Q: What does r2SCAN-L give for dimorphite (As4S3) (Pnma) (element: As)?
A: The mean shielding of ⁷⁵As is 971 ppm.